With r2SCAN+rVV10//rev-vdW-DF2, we obtain for the reaction AlH(N(CH3)3)* → AlH* + N(CH3)3* on Ru(0001) (remark: this method puts whole depositions too far uphill) a reaction energy at infinite separation of the adsorbed species of 0.47 eV. With rev-vdW-DF2, we obtain for the elementary step CH4* → CH3* + H* on CH3C-covered Ir(111) with 5.8 preadsorbed CH3C per nm² (supercell area of 1.03 nm²) (remark: not checked against measurements) a reaction energy at infinite separation of the adsorbed species of 0.16 eV. With RPBE//rev-vdW-DF2, we obtain for H2O* → OH* + H* on Cp-precovered Mo(110) (2.3 Cp/nm²) (supercell area of 1.75 nm²) (remark: not checked against measurements) a reaction energy at infinite separation of the adsorbed species of -1.13 eV. Calculations on the reaction HfCl4 → HfCl3* + Cl* (dissociative adsorption) on bare α-quartz SiO2(0001), closed by siloxane bridges (1.44 nm² supercell) with rev-vdW-DF2//r2SCAN+rVV10 (remark: not checked against measurements; may be largely strain) yield an E_rxn (product vs. separated reactants) of 3.02 eV.